Computed values

At the PBEsol+DMFT level, Co3Ni7 [C2/m] shows a max. long-lived d moment (PM state) of 1.313 μ_B, a max. instantaneous d moment of 1.755 μ_B and a quasiparticle mass enhancement of 2.611. According to PBEsol+DMFT, Co3Al2 [R-3m] (-0.8% uniaxial strain along [0001]) has a max. long-lived d moment (PM state) of 0.516 μ_B, a max. instantaneous d moment of 1.467 μ_B and a quasiparticle mass enhancement of 1.890. According to PBEsol+DMFT, NbHf2Te6 [C2/m] has a max. long-lived d moment (PM state) of 0.356 μ_B, a max. instantaneous d moment of 1.789 μ_B and a quasiparticle mass enhancement of 1.149. At the PBEsol+DMFT level, RuCoCuAl [P4mm] (+2.25% shear strain between [001] and [110]) shows a max. long-lived d moment (PM state) of 0.507 μ_B, a max. instantaneous d moment of 1.497 μ_B and a quasiparticle mass enhancement of 1.597. At the PBEsol+DMFT level, ordered TiIn0.5Al0.5 [P4/mmm] shows a max. long-lived d moment (PM state) of 0.308 μ_B, a max. instantaneous d moment of 1.667 μ_B and a quasiparticle mass enhancement of 1.331. According to PBEsol+DMFT, Ti4C3Bi [R-3m] has a max. long-lived d moment (PM state) of 0.166 μ_B, a max. instantaneous d moment of 1.562 μ_B and a quasiparticle mass enhancement of 1.131. At the PBEsol+DMFT level, C40 VSi2 [P6222] (-2% uniaxial strain along [0001]) shows a max. long-lived d moment (PM state) of 0.210 μ_B, a max. instantaneous d moment of 1.824 μ_B and a quasiparticle mass enhancement of 1.198. At the PBEsol+DMFT level, Ti5Te6Se2 [C2/m] (at the lattice parameters of Hf5Te6Se2) shows a max. long-lived d moment (PM state) of 0.462 μ_B, a max. instantaneous d moment of 1.609 μ_B and a quasiparticle mass enhancement of 1.409. At the PBEsol+DMFT level, PdNiSe2 [Pnnm] shows a max. long-lived d moment (PM state) of 0.138 μ_B, a max. instantaneous d moment of 1.047 μ_B and a quasiparticle mass enhancement of 1.270. According to PBEsol+DMFT, TiB [Pnma] ((010)-plane biaxial strain: -2.4%) has a max. long-lived d moment (PM state) of 0.083 μ_B, a max. instantaneous d moment of 1.578 μ_B and a quasiparticle mass enhancement of 1.143. At the PBEsol+DMFT level, CuCo2 [I4/mcm] shows a max. long-lived d moment (PM state) of 1.154 μ_B, a max. instantaneous d moment of 1.706 μ_B and a quasiparticle mass enhancement of 3.306. At the PBEsol+DMFT level, MoMg3N3 [Cmcm] ((001)-plane biaxial strain: -0.8%) shows a max. long-lived d moment (PM state) of 0.061 μ_B, a max. instantaneous d moment of 1.683 μ_B and a quasiparticle mass enhancement of 1.091. At the PBEsol+DMFT level, VPtSSe3 [P3m1] (on the lattice of TaPtSSe3) shows a max. long-lived d moment (PM state) of 1.159 μ_B, a max. instantaneous d moment of 2.046 μ_B and a quasiparticle mass enhancement of 1.962. At the PBEsol+DMFT level, FeMn [Cmmm] ((010)-plane biaxial strain: -1.2%) shows a max. long-lived d moment (PM state) of 0.729 μ_B, a max. instantaneous d moment of 2.173 μ_B and a quasiparticle mass enhancement of 1.881. At the PBEsol+DMFT level, Zn6CuMn [P4/mmm] (+3% biaxial strain in (001), no Poisson relaxation) shows a max. long-lived d moment (PM state) of 2.859 μ_B and a max. instantaneous d moment of 3.102 μ_B. According to PBEsol+DMFT, Al3Ag3Co2 [P4/mmm] (under 10 GPa pressure) has a max. long-lived d moment (PM state) of 0.321 μ_B, a max. instantaneous d moment of 1.350 μ_B and a quasiparticle mass enhancement of 1.588. At the PBEsol+DMFT level, WTi4C2N3 [R3m] shows a max. long-lived d moment (PM state) of 0.093 μ_B, a max. instantaneous d moment of 1.483 μ_B and a quasiparticle mass enhancement of 1.095. At the PBEsol+DMFT level, NiPdFe [C2/m] shows a max. long-lived d moment (PM state) of 2.667 μ_B and a max. instantaneous d moment of 2.848 μ_B. According to PBEsol+DMFT, V6CuTeSe [P-6] (on the lattice of Ti6CuTeSe) has a max. long-lived d moment (PM state) of 0.649 μ_B, a max. instantaneous d moment of 2.138 μ_B and a quasiparticle mass enhancement of 1.659. At the PBEsol+DMFT level, Ga4NiMn [P4/mmm] shows a max. long-lived d moment (PM state) of 2.734 μ_B and a max. instantaneous d moment of 3.114 μ_B. At the PBEsol+DMFT level, CrPt2In [P4/mmm] (+2.4% biaxial strain in the (001) plane, other dimensions held) shows a max. long-lived d moment (PM state) of 4.328 μ_B and a max. instantaneous d moment of 4.415 μ_B. At the PBEsol+DMFT level, ZnCo2Er3 [P4/mmm] shows a max. long-lived d moment (PM state) of 0.354 μ_B, a max. instantaneous d moment of 1.475 μ_B and a quasiparticle mass enhancement of 1.625. According to PBEsol+DMFT, CuTi6TeSe [P-6] has a max. long-lived d moment (PM state) of 0.156 μ_B, a max. instantaneous d moment of 1.672 μ_B and a quasiparticle mass enhancement of 1.225. According to PBEsol+DMFT, V2B [I4/mcm] has a max. long-lived d moment (PM state) of 0.111 μ_B, a max. instantaneous d moment of 1.812 μ_B and a quasiparticle mass enhancement of 1.214.